DFT results

According to PBEsol, CuAl3P2S2 (P-4m2) has an energy of formation of -0.70 eV/atom.